GGA-PBE run on BiNaCs6Te (space group P-6) finished: magnetic moment = 0.0 μB per atom
r²SCAN run on Th2SrRaO6 (space group R3) finished: magnetic moment = 0.0 μB per atom
r²SCAN run on BiNi9 (space group P4/mmm) (remark: the magnetic order is undecided) finished: magnetic moment = 0.6 μB per atom
GGA-PBE run on Cr2PSe3Cl3 (space group Cc) finished: magnetic moment = 0.7 μB per atom
r2SCAN+rVV10 run on Mn2TiK4As4 (space group I-42m) finished: magnetic moment = 0.0 μB per atom
r²SCAN run on PdMg2La4Ge3 (space group Immm) finished: magnetic moment = 0.0 μB per atom
r2SCAN+rVV10 run on Mn3RbO6 (space group Cmcm) finished: magnetic moment = 0.0 μB per atom
r2SCAN+rVV10 run on Ti2ClF5 (space group C2/m) finished: magnetic moment = 0.2 μB per atom
GGA-PBE run on La4N2Se3 (space group C2/c) finished: magnetic moment = 0.0 μB per atom
r2SCAN+rVV10 run on Au3Pt (space group R-3m) finished: magnetic moment = 0.0 μB per atom
HSE06+D3 run on rock-salt AgI finished: magnetic moment = 0.0 μB per atom
GGA-PBE run on sulvanite-type NbCu3S4 finished: magnetic moment = 0.0 μB per atom
r2SCAN+rVV10 run on HgRb4Cl6 (space group Im-3m) finished: magnetic moment = 0.0 μB per atom
GGA-PBE run on Fe2Sr2LiN3 (space group C2/c) finished: magnetic moment = 0.0 μB per atom
r2SCAN+rVV10 run on LiNaTe (space group F-43m) finished: magnetic moment = 0.0 μB per atom
r²SCAN run on Ni3SnSbS2 (space group R-3m) finished: magnetic moment = 0.0 μB per atom